compound, space group, case, theory, work function [eV]
trigonal SrAl₂Si₂, P3̄m1, "(101̄1) surface, t_film = 9.7 Å", DFT (PBEsol), 3.61